formula  symmetry  case  method  remark  result  experiment
Al2InP2N  P3m1, trigonal  -  r2SCAN+D3(BJ)-ATM  -  atomic volume 18 Å³/atom  -
CoFeB2  P2_1/m, monoclinic  uniaxial strain ∥ [100]: +3%  PBE  -  atomic volume 8 Å³/atom  -
ordered In0.4Ga0.2Al0.4P  Cm, monoclinic  (010) in-plane biaxial strain of -3%, no out-of-plane cell relaxation  HSE06@PBE  -  theoretical electronic band gap 2.1 eV  -
Al2CuCo  R3m, rhombohedral  -  PBE  -  lattice parameter a 2.748 Å; cell length c 24.70 Å; crystallographic density Dx 5.444 g/cc; average nearest-neighbor distance 2.499 Å; min. Al–1NN distance 2.438 Å; maximum distance from Al to its first-shell neighbors 2.844 Å  -
GaAlAs2  P3m1  +1.2% biaxial strain in the (0001) plane  PBE  -  electron effective mass 0.05 m₀  -
Ti2ZrTa2Si5  R3m  -  PET-OMAD-S (machine-learned potential)  -  atomic volume 17 Å³/atom  -
ordered Hg0.5Zn0.5Se  P3m1, trigonal  -  PBEsol  -  crystallographic density Dx 6.881 g/cc; average nearest-neighbor distance 2.503 Å; lattice parameter a 4.145 Å; cell length c 6.876 Å; average of the 4 shortest interatomic distances from the Se site 2.556 Å  -
CdAuPr  P6_3/mmc, hexagonal  -  PET-OMat-S (machine-learned potential)  -  bulk modulus K 61 GPa  -
Mo7CrN8  P3m1  -  BLYP  doubtful: the average over energy may be far from the value at the Fermi level itself, and can even change the other way  near-Fermi-level density of states (DOS, window half-width ≈ 0.4 eV) 0.457 states/eV per atom  -
bcc Fe  Im-3m  started as Fmmm  PBE  -  total magnetic moment per atom 2.2 μ_B/atom  saturation moment per atom 2.22 μB (ground state)
TiVO4  Pc  +2.25% biaxial strain in the (001) plane  PBE  -  atomic volume 11 Å³/atom  -
ordered Cd0.5Zn0.5Se0.5S0.5  Pmm2, orthorhombic  -  PBE  -  lowest optical phonon frequency at Γ (imaginary shown as negative) 60.22 cm-1  -
Sc4YN5  Immm, orthorhombic  -  r2SCAN  -  lattice parameter a 3.241 Å; b-axis lattice constant 4.607 Å; cell length c 16.25 Å; crystallographic density Dx 4.637 g/cc; average nearest-neighbor distance 2.256 Å; min. N–1NN distance 2.237 Å  -
SnGe2SiO8  Pmmm  +0.75% biaxial strain in the (001) plane  PBE+D3(BJ)  -  theoretical electronic band gap 1.1 eV  -
VBC  P-6m2, hexagonal  -  PET-OMat-S (machine-learned potential)  -  Hill shear modulus 93.22 GPa; VRH Young's modulus 251.2 GPa; C11 624.2 GPa; C12 194.3 GPa; C13 188.2 GPa; C33 278.7 GPa  -
ordered Zr0.2Ti0.8N  C2/m, monoclinic  -  LDA  -  near-Fermi-level density of states (DOS, window half-width ≈ 0.2 eV) 0.401 states/eV per atom  -
ferroelectric TaLiO3  -  (0001) plane strained biaxially by +2.4%  PBE  -  lattice parameter a 5.318 Å; cell length c 13.74 Å; crystallographic density Dx 6.982 g/cc; average nearest-neighbor distance 1.978 Å; min. Li–1NN distance 2.151 Å; maximum distance from Li to its first-shell neighbors 2.329 Å  unstrained TaLiO3 (3m, R3c): density 7.45 g/cm³ (single crystal); unstrained TaLiO3 (R3c): a = 5.154, c = 13.781 Å (single crystal, 298 K, congruent composition)
ordered Ge0.875Si0.125  P3m1, trigonal  -  GFN1-xTB (tight binding)  -  atomic volume 24 Å³/atom  -
Sn2GePb5  Pmm2, orthorhombic  -  MACE-MPA-0 (machine-learned potential)  -  atomic volume 38 Å³/atom  -
TiHf2SiO8  I-4m2, tetragonal  -  MACE-MPA-0 (machine-learned potential)  -  formation enthalpy -3.4 eV/atom  -
Pb5HfC3Ge3  P3m1, trigonal  pressurized to 4 GPa  PBE  -  near-Fermi-level density of states (DOS, window half-width ≈ 0.4 eV) 0.441 states/eV per atom  -
Ga3SbN4  P-43m, cubic  in the Ga3AlN4 lattice  PBEsol  -  near-Fermi-level density of states (DOS, window half-width ≈ 0.2 eV) 0.359 states/eV per atom  -
TaW3  Ama2  -  EAM (force field)  -  bulk modulus K 241 GPa  -
Ca3P4  Fdd2, orthorhombic  -  TASK  -  theoretical direct band gap 1.609 eV  -